Calculations on HgZn3Te3S (Cm) with r²SCAN yield a hole effective mass (harmonic mean over directions) of 0.247 m0 and a mixing enthalpy with respect to Cm HgZn3S4 and Cm HgZn3Te4 of 40.94 meV/atom. Calculations on LaSi2 (P6/mmm) with r²SCAN yield a c-axis resistivity scaling figure of merit (ρ0λ) of 16.77 10⁻¹⁶ Ω m². Calculations on RbAgPo (P4/nmm) with r²SCAN (remark: without LO-TO splitting) yield a highest Γ-point phonon frequency of 92 cm⁻¹. With r²SCAN, we obtain for lithium niobate-type GeO3Zn (+2% uniaxial strain along [11-20], other dimensions held) a strain energy Es of 4.814 meV/atom and a tension-positive uniaxial stress of 7.969 GPa. With r²SCAN, we obtain for C5Mo2Si2Ti (No. 160) (+2% biaxial strain in the (0001) plane) a N(E) within ~0.2 eV of EF of 0.398 states/eV per atom, a strain energy Es of 10.88 meV/atom and a mean in-plane normal stress in the tension-positive convention of 7.182 GPa. Calculations on HfSc2Se4 (No. 65) (on the lattice of Sc2HfS4) with r²SCAN yield a mean nearest-neighbour distance of 2.589 angstrom and a mean first-shell distance at the Se site of 2.613 angstrom. Calculations on F6IRb (No. 148) with GGA-PBEsol yield a theoretical band gap of 4.02 eV. With GGA-PBEsol, we obtain for Ba2Ir2Zn (No. 166) a N(E) within ~0.2 eV of EF of 0.713 states/eV per atom, a C11 of 132.0 GPa, a C12 of 50.40 GPa, a C13 of 3.12 GPa, a C33 of 29.99 GPa and a C44 of -2.05 GPa. With GGA-PBEsol, we obtain for NiRu5 (No. 187) (on the lattice of Ru5Pt) a N(E) within ~0.2 eV of EF of 1.062 states/eV per atom, an orientationally averaged unscreened plasma frequency of 6.679 eV, a basal-plane Drude plasma energy ħω_p of 7.194 eV, a c-axis unscreened plasma energy of 5.506 eV, a ρ0λ averaged over transport directions of 5.777 10⁻¹⁶ Ω m² and an in-plane ρλ product of 5.077 10⁻¹⁶ Ω m². Calculations on Au5Al3 (P4/mmm) with r2SCAN+D3(BJ) yield a N(E) within ~0.2 eV of EF of 0.247 states/eV per atom. Calculations on Mg2S3Sr (No. 164) with GGA-PBEsol yield a static dielectric constant κ of 14.8. With vdW-DF-cx, we obtain for WMoSe4 (Cm) (at 6 GPa) a cell volume per atom of 18.4 Å³ per atom. With PET-MAD-S 1.6 (machine-learned potential), we obtain for wurtzite GaAs (P63mc) (+2.25% shear strain between [0001] and [11-20]) a lowest zone-centre optic mode frequency (negative when imaginary) of 63.35 cm⁻¹. Calculations on ordered PbS0.2Te0.8 (No. 12) with GGA-PBEsol yield a cell volume per atom of 31.7 Å³ per atom. With GGA-PBEsol, we obtain for SScTe3Tl2Y (No. 6) a transverse acoustic velocity vT in polycrystalline form of 1.812 km/s and a θD from elastic constants of 193.3 K. Calculations on Sb2Se2Te (No. 166) (-3% uniaxial strain along [11-20]) with rVV10 yield a strain energy Es of 4.844 meV/atom and a tension-positive uniaxial stress of -1.755 GPa. Calculations on ordered HgSe0.8Te0.2 (No. 160) with r²SCAN yield a cell length a of 4.429 angstrom, a lattice constant c of 54.23 angstrom, a mass density of 7.821 g/cm3 and a mean nearest-neighbour distance of 2.689 angstrom. Calculations on rock-salt PbSe (Fm-3m) (-0.5% biaxial strain in the (110) plane) with rev-vdW-DF2 (remark: without LO-TO splitting) yield a highest Γ-point phonon frequency of 55 cm⁻¹. When unstrained PbSe (Fm-3m) is measured, the zone-centre TO phonon is 5.4 meV (far-infrared reflection). With r²SCAN, we obtain for ordered Mg0.2Hg0.8S (No. 160) a cell volume per atom of 25.3 Å³ per atom. Calculations on RuSbTe (No. 14) (on the lattice of RuAsTe) with HSE yield a theoretical band gap of 1.58 eV. In the lab, unstrained RuSbTe (P21/c) shows a band gap of 0.5 eV. Calculations on As4Mg2PbSi (No. 82) with r²SCAN yield an effective mass of electrons of 0.33 m0. Calculations on CoCrFeGa (No. 216) (on the lattice of CrFeCoSi) with optB86b-vdW (remark: doubtful) yield a N(E) within ~0.2 eV of EF of 0.489 states/eV per atom, an avg. Fermi velocity vF of 1.883 10⁵ m/s, a spin polarization near EF of 6.37 % and a maximum local spin moment of 2.293 μ_B. Calculations on Ba4PdPt3Te4 (C2) with GGA-PBEsol yield a heat of formation of -1.13 eV/atom. Calculations on Mg4ZnO5 (R-3m) (at 3 GPa) with GGA-PBEsol yield a lowest zone-centre optic mode frequency (negative when imaginary) of 116.7 cm⁻¹, a κl,avg (300 K) of 15.76 W/(m·K), an in-plane (⊥ c) lattice thermal conductivity at room temperature of 19.34 W/(m·K), a lattice thermal conductivity in the c direction at room temperature of 8.592 W/(m·K) and a mean κ_lat of the monoisotopic crystal at room temperature of 16.70 W/(m·K). With GGA-PBEsol, we obtain for Co4AgRuAl4 (P2/m) a cell volume per atom of 12.9 Å³ per atom. Calculations on Cd4ZnTe5 (R3m) with rVV10 (remark: doubtful: it includes the strain energy of another functional's geometry) yield a heat of formation of -0.38 eV/atom. With PET-OMat-S (machine-learned potential), we obtain for C3CaMg (No. 31) (remark: doubtful: the cell and its end members may not have kept one structure) a mixing enthalpy with respect to Pnnm Mg2C3 and Pnnm Ca2C3 of 16.8 meV/atom. Calculations on Au2CuTa (No. 99) with LDA (remark: doubtful) yield an avg. Fermi velocity vF of 4.836 10⁵ m/s. With GGA-PBEsol, we obtain for AuIRb2 (No. 166) a lowest zone-centre optic mode frequency (negative when imaginary) of 41.76 cm⁻¹, a relative permittivity εr (electronic contribution, averaged over directions) of 3.316, a direction-averaged n(0) of 1.821 and a linear birefringence (e-ray index minus o-ray index) of 0.000. Calculations on SnSi3O8 (Cmmm) with r²SCAN yield a lowest zone-centre optic mode frequency (negative when imaginary) of 190.9 cm⁻¹, a κl,avg (300 K) of 23.70 W/(m·K) and a mean κ_lat of the monoisotopic crystal at room temperature of 24.35 W/(m·K). Calculations on Nb4Ta3 (No. 139) (-2.4% biaxial strain in the (001) plane, other dimensions held) with r²SCAN (remark: without LO-TO splitting) yield a highest Γ-point phonon frequency of 217 cm⁻¹. With MS1, we obtain for Cd3PbS2Se2 (No. 5) a heat of formation of -0.53 eV/atom.